Simulation summary

V_O near the GeO2/Ge(001) interface, 5.1 Å into the amorphous GeO2 from interface 2, total charge 0, reaction: Ge-Ge + a free H atom → Ge• + H-Ge, or a bridge of H by HSE06 (remark: one path at one site in one model; the start is hardly a minimum; not checked against measurements) → ETS − EIS 0.01 eV, reaction energy -2.27 eV
SiO2 on Si0.75Ge0.25(001) with the in-plane lattice parameter of the Si0.75Ge0.25 fixed to that of Si, Si dangling bond (backed by two Si and one Ge, a centre of the Pb family) near the interface, 0.9 Å into the Si0.75Ge0.25 from interface 1, total charge 0, reaction: Si-H + NH3 → Si-NH2 + H2 by r2SCAN+rVV10 (remark: one path at one site in one model; not checked against measurements) → ETS − EIS 1.42 eV, back-reaction barrier, Eb,rev 1.27 eV, reaction energy 0.14 eV